Calculated properties

With DFT (PBEsol), we obtain for the (001) surface of Au2Pd3Sn2 (C2/m) (6.5 Å film) a density of states within about 0.2 eV of the Fermi energy of 0.434 states/eV per atom.

With DFT (r2SCAN), we obtain for neutral Ir_Ge in half-Heusler IrNbGe (48-atom cell) a total magnetization of the cell of 1 Bohr magnetons and a highest spin magnetic moment among all atomic sites of 0.388 Bohr magnetons.

Calculations on Te substituting for Mg in antifluorite Mg2Ge (Fm-3m) (1 in 32) with hybrid DFT (HSE06) yield a theoretical largest Eg near the Fermi energy of 0.534 eV and a theoretical energy gap between occupied and unoccupied states of 0.534 eV. In the lab, undoped Mg2Ge (Fm-3m) shows a band gap of 0.57 eV.

With DFT (PBEsol), we obtain for the (100) surface of Ti6MoCu (I4/mmm) (4.3 Å film) a density of states within about 0.2 eV of the Fermi energy of 1.382 states/eV per atom.